First-principles data

Compound & Space group & System & Functional & Remark & Result \\
\hline
4H-SiC & - & substitutional vanadium on the Si site complexed with substitutional As on the Si site, on the hexagonal site of Si and the quasi-cubic site of Si, net spin 1 μB at charge +1 and 2 μB at charge 0 & HSE06 & such energies were too low in their lab check & vertical PL energy, conduction band electron captured by the defect at q = +1 1.24 eV; vertical optical ionization energy, electron to the conduction band, initial charge state 0 1.99 eV; E$_{em}$ for hole capture at q = 0 (vertical, if radiative) 1.15 eV; vertical photoionisation energy for hole release from charge state +1 1.90 eV \\
OH-terminated bixbyite In$_2$O$_3$(111) with a bridging OH density of 3.4 nm⁻² & - & Si atom (in Cl5Si2; bonded to 2 Cl and Si, and to 2 O of the surface) of the adsorbed product of the step O-H* + Si2Cl6 → O-Si(SiCl3)Cl2* + HCl (SiCl3 = trichlorosilyl), coverage 0.56 per nm² & PBEsol ΔSCF on r2SCAN+rVV10 geometries & its lab check passed, but had no case like this; the product may have lower forms & Si 2p3/2 core-level binding energy (CLBE, from the surface's pre-adsorption vacuum level, aligned to one measured peak) 106.47 eV \\
IrSi & Pnma & F trapped at a vacancy of Ir, F next to 1 Si and 1 Ir, including the vacancy's formation, F taken from F2 gas, removed Ir referred to the pure element & RPBE on rescaled r2SCAN geometries & not checked against measurements & heat of solution without zero-point correction 0.28 eV; solution energy including r2SCAN zero-point energy 0.32 eV \\
α-cristobalite SiO2(101) with 4.9 OCH3 per nm² & - & etch step (*O)3Si(OCH3) + HF(g) + HF(g) → (*O)2SiF(OCH3) + *OH + HF(g) (HF breaking the Si-O back bond, with a second HF as the proton's relay), 1.63 nm² cell & HSE06-D3(BJ)//r2SCAN+rVV10 with a ωB97M-V cluster correction & not checked against measurements; a better way to the gas may need less & desorption energy E$_{des}$ of the volatile product 0.36 eV \\
(0001)-oriented GaN whose top Ga sites are 75% NH$_2$-covered and otherwise NH$_3$-covered & - & etch step *Ga + *NH2 + HI(g) → *Ga-I + NH3(g) (HI turning NH2 into NH3), 1.05 nm² cell & rev-vdW-DF2//r2SCAN+rVV10 & not checked against measurements; the polar slab has an unscreened field & reaction energy from the separated reactants to the separated products, at the best site found -0.93 eV; ΔE from separated reactants to adsorbed products, prior to desorption -0.78 eV \\
CH$_3$F adspecies on the Si termination of Mo$_5$Si$_3$(110) & - & - & rev-vdW-DF2 & this method missed its lab check on binding energies & ΔG of adsorption at 200 °C and a pressure of 10 Pa, harmonic adsorbate model 0.76 eV; ΔG of adsorption at 300 °C and a pressure of 10 Pa, harmonic adsorbate model 0.95 eV; ΔG of adsorption at 400 °C and a pressure of 10 Pa, harmonic adsorbate model 1.13 eV \\
RhH(CO)4 adsorbed on Rh(111) precovered with 6.0 NH per nm² & - & 1.01 nm² cell & r2SCAN+rVV10//rev-vdW-DF2 & the same calculation in rev-vdW-DF2 missed its lab check on clean surfaces; a bond is so stretched that an adsorbate may be little more than its pieces; the layer rearranges into a higher form than its reference, and a lower one may exist; an adsorbed state may be short-lived; it may split as it lands; the slab's lower magnetic state isn't used & adsorption energy (negative values indicate binding) -3.58 eV; change in adsorption energy relative to the clean surface (positive = weaker binding) 0.82 eV \\
amorphous Ga-Zn oxide (Ga:Zn = 1:5) & - & Ga atom (with a share of the trapped electrons; neighbours O at 1.88, 1.90 and 1.91 Å; nearest metal Ga at 2.55 Å; 1.47 Å from the defect) at an O vacancy (charge 0; the missing O was bonded to 2 Ga and 1 Zn; nearest metals Ga at 1.5 Å, Ga at 1.5 Å, Zn at 2.1 Å, Zn at 3.0 Å and Zn at 3.4 Å) & LAK ΔSCF on r2SCAN geometries & not checked against measurements; a learned potential made the glass & gallium 2p core-level binding energy minus its mean value in the film without defects 0.00 eV \\
diamond-cubic Ge & Fd-3m & Co interstitial, at the measured lattice, charge +1, spin 1, about Td symmetry, nucleus: Co with 10 Ge at 2.52 to 2.85 Å, part of the defect and with the most spin & HSE06 & not checked against measurements & ⁵⁹Co nuclear quadrupole coupling constant 0.00 MHz \\
amorphous indium-gallium oxide (2:1 In:Ga) & - & O atom (bonded to 1 In and 2 Ga; 2.93 Å from the defect) at interstitial H (charge +1; as a hydroxyl; nearest metals Ga at 2.4 Å, Ga at 2.4 Å, Ga at 2.4 Å, In at 2.8 Å and In at 2.9 Å) & r2SCAN & such values missed their lab check; a learned potential made the glass & ¹⁷O NMR quadrupolar coupling parameter C_Q 4.53 MHz; quadrupole asymmetry parameter η 0.39 \\
bare (10-10) surface of AlN & - & ordered monolayer of the carboxylic acid C12H24O2 (R-COOH → RCOO* + H*, R = undecyl, H* on a surface anion), 2.59 molecules per nm², 2 per cell & rev-vdW-DF2 & not checked against measurements & energy change per molecule on reaction of the gas with the uncoated surface (negative if energy is released) -5.28 eV; areal reaction energy ΔE/A (uncoated surface and gas as reference, ΔE < 0 favorable) -13.7 eV/nm² \\
amorphous indium-zinc oxide (2:1 In:Zn) & - & O atom (neighbours In at 2.08 Å (which has 5 O), In at 2.18 Å (5 O), In at 2.24 Å (6 O), In at 2.53 Å (6 O); 1.98 Å from the defect) at an O vacancy (charge +2; the missing O was bonded to 3 In; nearest metals In at 2.0 Å, In at 2.0 Å, In at 2.2 Å, In at 3.4 Å and In at 3.4 Å) & r2SCAN ΔSCF & not checked against measurements; a learned potential made the glass; without the cell's charged background, about 0.2 eV higher per unit of positive charge & oxygen 1s core-level binding energy minus its mean value in the film without defects 0.17 eV \\
rutile TiO2 & P42/mnm & Mo on Ti's site, charge 0, spin 1, about C2h symmetry, nucleus: Ti with 6 O at 1.89 to 2.00 Å, 2.97 Å from the atom with the most spin, mean of 2 alike & DD-PBE0 on HSE06 geometries & - & spin density integrated over the atom's Voronoi cell 0.035 electrons \\
one H2 molecule on free-standing graphene with a 16-atom hole (four rings, fused as in pyrene) whose 10 rim atoms are replaced by O & - & in its physisorption well & r2SCAN+rVV10 & - & centre-of-mass distance to the sheet's mid-plane 2.21 Å; lateral distance of the center of mass from the defect center 2.75 Å; molecular tilt angle relative to the sheet normal 28 °; q$_{Bader}$(molecule) 0.00 e; d$_{min}$(H_mol–O_sheet) 2.74 Å; intramolecular H-H bond length 0.743 Å \\
clean bixbyite Y$_2$O$_3$(111) surface & - & Cl atom (bonded to Mo, and to Y of the surface; Cl-Mo 2.67 Å, Cl-surface Y 2.77 Å) of intact adsorbed MoO2Cl2, coverage 0.52 per nm² & r2SCAN on r2SCAN+rVV10 geometries & partly dissociated, with a bond stretched by over 18%; at best metastable, as a reacted form is lower & Bader charge on Cl in the ground state -0.73 e; Bader charge of Cl with the core hole (hole charge included) 0.01 e; screening electrons gained by the adsorbate with the core hole (Bader count, which overstates charge transfer) 0.18 \\
the product complex of the gas-phase ligand exchange Ir(hfac)(CO)2 + Zn(C2H5)2 → Ir(C2H5)(CO)2 + Zn(C2H5)(hfac) & - & singlet; hfac: hexafluoroacetylacetonate & ωB97X-D3(BJ) & - & distance between the Ir and O atoms whose bond is broken in the reaction 2.07 Å; Mayer bond index of the Ir-O bond that the reaction cleaves 0.37; distance between the Zn and C atoms whose bond is broken in the reaction 3.16 Å; Mayer bond index of the Zn-C bond that the reaction cleaves 0.04; Ir–C distance (bond formed in the reaction) 2.11 Å; Mayer bond order of the Ir–C bond formed in the reaction 0.87 \\
Ga3AlP4 & P-43m & Ce on Al's site, an ordered alloy & r2SCAN with HSE06 band edges & such peaks were too low in GaN; not checked against measurements & vertical emission energy for radiative electron capture by the +1 state 1.49 eV \\
amorphous indium-zinc oxide (1:2 In:Zn) & - & Zn atom (neighbours O at 1.94, 1.94 and 1.98 Å; H at 1.81 Å; nearest metal Zn at 2.73 Å; 1.81 Å from the defect) at an O vacancy holding one H (charge +1; as H on metal; the missing O was bonded to 4 Zn; nearest metals Zn at 1.9 Å, Zn at 1.9 Å, Zn at 2.0 Å, Zn at 2.5 Å and Zn at 3.5 Å) & LAK ΔSCF on r2SCAN geometries & not checked against measurements; a learned potential made the glass; without the cell's charged background, about 0.2 eV higher per unit of positive charge & zinc 2p core-level binding energy minus its mean value in the film without defects 0.46 eV \\
ZnGaInO$_4$ & P2/m & substitutional Os on the Ga site, Ga and Zn ordered in rows, charge 0, spin 3/2, about Cs symmetry, nucleus: O with 2 Zn at 1.96 Å, 1 Ga at 2.00 Å and 1 Os at 2.22 Å, 2.22 Å from the atom with the most spin & HSE06 & - & local p-channel spin population (PAW-sphere projection) 0.116 electrons \\
amorphous indium-zinc oxide (5:1 In:Zn) & - & In atom (neighbours O at 2.14, 2.15, 2.19, 2.20, 2.25 and 2.32 Å; nearest metal In at 3.27 Å; 2.37 Å from the defect) at interstitial H (charge +1; as a hydroxyl; nearest metals Zn at 2.3 Å, In at 2.4 Å, In at 2.4 Å, In at 2.6 Å and In at 3.7 Å) & HSE06 on r2SCAN geometries & such values missed their lab check, which had only other elements; a learned potential made the glass & ¹¹⁵In nuclear quadrupole coupling constant (C_Q) 132 MHz; quadrupole asymmetry parameter η 0.57 \\
clean (111) surface of iridium & - & band of the antisymmetric Si-C stretch of CH3 bonded to Si (mixed with the rock of CH3 bonded to Si; 2 modes per cell) at the reacting site before the step Cl* + SiMe3* → SiMe3Cl (earlier: SiMe3Cl dissociates at its bond to Cl), 1.0 nm² cell & rev-vdW-DF2 & not checked against measurements & integrated IR absorption intensity per cell, polarised along the surface normal 0.0 km/mol \\
La on Ta's site in amorphous TaB2 & - & mean over sites & RPBE on r2SCAN geometries & not checked against measurements; a learned potential made the glass; some hops differ from the host atom's; only 2 sites gave a value; sites were chosen for an easy hop of the host's atom & E$_{bind}$ to an adjacent Ta vacancy (> 0 for attraction) 0.60 eV \\
all-amorphous HfO$_2$-on-InGaZn$_4$O$_7$ stack & - & O atom (bonded to 1 Ga at 1.84 Å, 1 Zn at 1.99 Å and 1 In at 2.15 Å; 2.0 Å from the defect's centre; 1.9 Å into the amorphous InGaZn4O7 from the interface) at a Zn vacancy with added H (charge -1; 1.4 Å into the amorphous InGaZn4O7 from the interface) in a stack & r2SCAN ΔSCF on HSE06 geometries & atoms' shifts narrowly missed their lab check; one small model of the interface; includes a wider rearrangement of the stack; the passivant doesn't stay bonded at the defect & O 1s core-level shift with respect to the mean binding energy in the interior of a-InGaZn$_4$O$_7$ without the defect -0.08 eV \\
Zn-Si co-doped h-BN-like AlN (16.7% Zn, 16.7% Si of cation sites), constrained to be planar & - & clamped to the wurtzite phase's (0001) plane at +2% biaxial strain, one quasi-random Al32Zn8Si8N48 cell & HSE06 on r2SCAN+rVV10 geometries & not checked against measurements & valence band maximum relative to that of the wurtzite film, aligned at the anions 0.77 eV; conduction band offset (this phase's CBM minus the wurtzite film's, aligned on the anions) 0.67 eV \\